Calculated properties

the reaction CHC* → CH* + C* on Ru(0001) precovered with 3.9 O per nm², 1.02 nm² cell by rev-vdW-DF2 => d_TS(C–C) of the breaking bond 2.16 Å, rigid-slab imaginary frequency at the first-order saddle point, given as a positive number 252 cm⁻¹, net adsorbate charge at the transition state from Bader analysis -0.90 e, E_ZPE(TS) − E_ZPE(IS) -0.05 eV
ring cleavage of surface-bound cyclo[CCCCHCHCH] to give the open-chain species CCHCHCHCC* on Mo(321) by rev-vdW-DF2 (remark: the barrier may be too low, as DFT didn't follow the whole path) => d_TS(C–C) of the breaking bond 2.07 Å, rigid-slab imaginary frequency at the first-order saddle point, given as a positive number 135 cm⁻¹, net adsorbate charge at the transition state from Bader analysis -2.32 e, E_ZPE(TS) − E_ZPE(IS) -0.05 eV